Computed values

## perovskite NdGaO3
DFT-PBEsol results
maximum distance from Nd to its first-shell neighbors: 2.685 Å

## NdNi4Cu (Cmmm, No. 65)
DFT-PBEsol results
maximum distance from Nd to its first-shell neighbors: 3.138 Å